Calculated properties

ZnHgSeTe in R3m, Cu replacing Hg, 1 out of 7 by DFT (r2SCAN) (remark: doubtful) -> substitution energy 0.4 eV